Simulation summary

PBEsol predicts that Ta5Rh29Pt6 in P-6m2 has a theoretical density of 14.87 g/cm^3, an E_hull (compound itself excluded from the hull) of 57 meV per atom and a N(E_F) of 1.10 per eV per atom.
r²SCAN gives the (0001) facet of TlBiS2 (thallium bismuth sulfide) in P63/mmc an ionisation energy of 4.26 eV.
r²SCAN gives BiZr8Te15 in Pm a modulus of rigidity of 15 GPa and a Young's modulus E of 36 GPa.
r²SCAN gives YCo2Ga in Fm-3m a maximum local moment m_max of 1.38 μ_B, a saturation magnetization of 0.00 T, a magnitude of the spin polarisation of the Fermi-level density of states of 0.00 % and an energy advantage of parallel spin alignment over the best alternative arrangement of -117.9 meV per magnetic atom.